At the r2SCAN+SOC level, a neutral He interstitial in La2Zn5Al3 (P-4m2) (30-atom cell) shows an average DOS within approximately ±0.4 eV of the Fermi level of 0.358 states/eV per atom.

According to HSE12s, a Cu-on-Ag substitution in Mo<sub>5</sub>Ag<sub>2</sub> (I4/mmm) (substitution level 1/10) (remark: doubtful: the cell isn't fully relaxed) has an average DOS within approximately ±0.4 eV of the Fermi level of 0.489 states/eV per atom.

At the HSE level, Sr<sub>2</sub>Pd<sub>4</sub>P<sub>3</sub> (I-4m2) shows an average DOS within approximately ±0.4 eV of the Fermi level of 0.289 states/eV per atom.

At the DFT-LDA level, a B-on-N substitution (next to 3 Hf and 3 Zr) in HfZrNbN<sub>2</sub> (R3m) (25% B doping) shows an average DOS within approximately ±0.4 eV of the Fermi level of 0.495 states/eV per atom.

According to r²SCAN, a neutral Au-on-Nb antisite defect (site 2 of 7) in Nb<sub>13</sub>Au<sub>3</sub> (Amm2) (32-atom host supercell) has an average DOS within approximately ±0.4 eV of the Fermi level of 0.814 states/eV per atom.

According to TM, HfSeTe (Cm) has an average DOS within approximately ±0.4 eV of the Fermi level of 0.191 states/eV per atom.

At the GGA-PBEsol level, Ir<sub>4</sub>MgCd<sub>2</sub>Si (Amm2) shows an average DOS within approximately ±0.4 eV of the Fermi level of 0.444 states/eV per atom and a ΔH<sub>mix</sub> relative to Ir<sub>4</sub>Cd<sub>3</sub>Si (I4/mmm) and Ir<sub>4</sub>Mg<sub>3</sub>Si (I4/mmm) of -13.57 meV atom⁻¹.

At the GGA-PBEsol level, a neutral Pt-on-Pd antisite defect in Co<sub>3</sub>PtPd (R3m) (35-atom host supercell) shows an average DOS within approximately ±0.4 eV of the Fermi level of 1.058 states/eV per atom, a spin polarization P close to the Fermi level of -62.03 %, a M<sub>tot</sub> per cell of 41.42 Bohr magnetons and a highest spin moment of any atom of 1.910 Bohr magnetons.

According to HSE, Ga substituting for Sn (next to 6 S) in WSnS3Se (Pmm2) (25% Ga) has an average DOS within approximately ±0.4 eV of the Fermi level of 0.298 states/eV per atom.

According to HISS, a Pd-on-Rh substitution in Sr<sub>6</sub>Rh<sub>2</sub>Ag (P-31m) (25% Pd doping) has an average DOS within approximately ±0.4 eV of the Fermi level of 0.490 states/eV per atom.

According to vdW-DF-cx, an Y-on-La substitution in SrLaIr (P3m1) (substitution level 1/9) has an average DOS within approximately ±0.4 eV of the Fermi level of 0.490 states/eV per atom.

According to r²SCAN, a Mn_Ir center in IrCoCu2Al6 intermetallic (P3m1, No. 156) (site fraction 1/4) has an average DOS within approximately ±0.4 eV of the Fermi level of 0.354 states/eV per atom.

At the r2SCAN+D3(BJ) level, a neutral vacancy on the Te sublattice (site 1 of 2) in TiPt<sub>4</sub>Se<sub>8</sub>Te<sub>2</sub> (P3m1) (45-atom host supercell) shows an average DOS within approximately ±0.4 eV of the Fermi level of 0.305 states/eV per atom, a spin polarization P close to the Fermi level of 9.11 %, a M<sub>tot</sub> per cell of 0.300 Bohr magnetons and a highest spin moment of any atom of 0.113 Bohr magnetons.

At the HISS level, Ca5InSi2 (Fmmm) shows an average DOS within approximately ±0.4 eV of the Fermi level of 0.447 states/eV per atom.

According to WC, a neutral Sr interstitial in SrAg<sub>3</sub>Ga<sub>2</sub> (P6/mmm) (36-atom host supercell) has an average DOS within approximately ±0.4 eV of the Fermi level of 0.432 states/eV per atom.

At the MS-PBEl level, Hf substituting for Y in YNiAl5 (P4/mmm) (25% Hf) shows an average DOS within approximately ±0.4 eV of the Fermi level of 0.326 states/eV per atom.